DFT results

We ran r2SCAN+D3(BJ)-ATM on the (010) face of GeSiO4 [P2_1/c] (8.7 Å thin film) and found that its ionization potential is 8.9 eV.
We ran r2SCAN on a neutral Zr-on-Hf antisite in a sheet of Hf2ZrS4Te2 (36-atom cell) and found that its ionization potential is 5.9 eV.
We ran r2SCAN on the (111) face of diamond cubic elemental silicon (H-passivated thin film, t = 15.7 Å) and found that its ionization potential is 4.9 eV.
We ran HSE06@PBE on a 2D form of Sn2GeSe6 [C2/m] (1L) and found that its ionization potential is 6.3 eV.
When a sheet of GeSb2S2Te2 [R3m] (1 layer) is calculated with LDA (remark: doubtful), the ionization potential is 4.6 eV.
When the (010) face of TaVO5 [P2_1/m] (5.6 Å thin film) is calculated with r2SCAN, the ionization potential is 7.2 eV.
We ran PBEsol on the (11-20) surface of CaGa2As2 [R-3m] (4.0 Å film) and found that its ionization potential is 4.1 eV.
We ran PBE on a 2D form of WSSe (remark: doubtful) and found that its ionization potential is 5.8 eV.
When a slab cut parallel to the (110) plane of ScAlN2 (thickness ≈ 8 Å, indexed as {100} in the underlying cubic cell, Lu substituted for the outermost Sc) is calculated with PBE, the ionization potential is 2.2 eV.
We ran PBEsol on a sheet of Ga6Te5Se (remark: doubtful) and found that its ionization potential is 5.4 eV.
When the (11-20) face of lanthanum lutetium oxide [P3m1] (7.5 Å thin film) is calculated with HSE06, the ionization potential is 5.1 eV.
We ran PBEsol on the (010) surface of Mg2Zn3Te5 [R3m] (8.7 Å film) and found that its ionization potential is 5.5 eV.
When the (010) face of GaAlAs2 [Cm] (4.0 Å thin film) is calculated with HSE06@PBE, the ionization potential is 6.0 eV.
Experimentally, Bi2Te3 (R-3m) has an ionisation energy of 5.3 eV (photoemission threshold). We ran HSE06@PBE on a 2D form of bismuth(III) telluride [R-3m] (1L) and found that its ionization potential is 5.7 eV.
We ran PBE on the (001) surface of HfTiO4 [P21/c] (5.2 Å film) and found that its ionization potential is 6.7 eV.
We ran PBE on the (11-20) face of YZnPO [R-3m] (5.8 Å thin film) and found that its ionization potential is 4.0 eV.